DFT results

transition-state theory on r2SCAN+rVV10 run on a-Si3N4 with 4.3 NH2/nm² and 4.3 NH/nm², reaction NH2* + MeSO3H → O3SMe* + NH3 (MeSO3H = methanesulfonic acid), 1.16 nm² cell, gas at 10 Pa (remark: this method missed its lab check on sticking probabilities; its edge-sharing tetrahedra may be unusually reactive; one patch of a glass that a learned potential made; the slab has a lower form) finished: common logarithm of the net per-site reaction rate in s⁻¹ at 150 °C, competition from other reactions ignored = 4.3, common logarithm of the net per-site reaction rate in s⁻¹ at 250 °C, competition from other reactions ignored = 3.6, common logarithm of the net per-site reaction rate in s⁻¹ at 350 °C, competition from other reactions ignored = 3.0, common logarithm of the net per-site reaction rate in s⁻¹ at 450 °C, competition from other reactions ignored = 2.4
transition-state theory on ωB97M-V//r2SCAN+rVV10 run on amorphous SiO2 with 4.1 OH per nm², reaction [C2H3O2]* + Hf(OtBu)4 → OtBu* + [C2H3O2]Hf(OtBu)3 (Hf(OtBu)4 = tetrakis(tert-butoxo)hafnium) at a full inhibitor layer of acetic acid (bound by AcOH + OH* → C2H3O2* + H2O; 3.4 per nm²), 1.45 nm² cell, gas at 10 Pa (remark: not checked against measurements; an unconfirmed saddle; one patch of a glass that a learned potential made; the slab has a lower form; with estimated vibrations) finished: common logarithm of the net per-site reaction rate in s⁻¹ at 150 °C, competition from other reactions ignored = -2.5, common logarithm of the net per-site reaction rate in s⁻¹ at 250 °C, competition from other reactions ignored = -3.1, common logarithm of the net per-site reaction rate in s⁻¹ at 350 °C, competition from other reactions ignored = -3.6
transition-state theory on rev-vdW-DF2//r2SCAN+rVV10 run on bare (0001) face of ruthenium, reaction EtOH → OEt* + H* (by O-H scission; EtOH = ethanol), 1.01 nm² cell, gas at 10 Pa (remark: this method missed its lab check on sticking probabilities; assumes that the H is carried off; with estimated vibrations) finished: common logarithm of the net per-site reaction rate in s⁻¹ at 150 °C, competition from other reactions ignored = 3.8, common logarithm of the net per-site reaction rate in s⁻¹ at 250 °C, competition from other reactions ignored = 3.2, common logarithm of the net per-site reaction rate in s⁻¹ at 350 °C, competition from other reactions ignored = 2.8, common logarithm of the net per-site reaction rate in s⁻¹ at 450 °C, competition from other reactions ignored = 2.6
transition-state theory on rev-vdW-DF2//r2SCAN+rVV10 run on bare (110) face of tungsten, reaction Hf(NMe2)4 → Hf(NMe2)3* + NMe2* (Hf(NMe2)4 = tetrakis(dimethylamido)hafnium) at a full inhibitor layer of methanesulfonic acid (bound by MeSO3H → CH3SO3* + ½ H2; 6.1 per nm²), less one molecule per cell,, 1.48 nm² cell, gas at 10 Pa (remark: not checked against measurements; a lower path may exist; from a constrained structure, not a true saddle; its electronic state is in doubt; the final products' energy is unknown; the inhibitors move aside, over an unknown barrier; with estimated vibrations) finished: common logarithm of the net per-site reaction rate in s⁻¹ at 150 °C, competition from other reactions ignored = -41.8, common logarithm of the net per-site reaction rate in s⁻¹ at 250 °C, competition from other reactions ignored = -35.1, common logarithm of the net per-site reaction rate in s⁻¹ at 350 °C, competition from other reactions ignored = -30.6